hydroxylated β-Ga2O3(010), with 5.8 terminal OH and 5.8 bridging OH per nm², after adsorbing 0.7 HCl per nm², 1.37 nm² cell by r2SCAN+rVV10 → mean net atomic charge (Bader) before modification, surface Ga that gains 1 added Cl neighbours 2.00 e, ⟨q_Bader⟩ after modification, surface Ga coordinated by 1 added Cl 1.94 e, pre-modification average Ga–O back-bond distance (bonds that remain unbroken) at surface Ga sites that bind 1 added Cl 1.937 angstrom, post-modification average Ga–O back-bond distance (unbroken bonds) at surface Ga sites with 1 added Cl 1.928 angstrom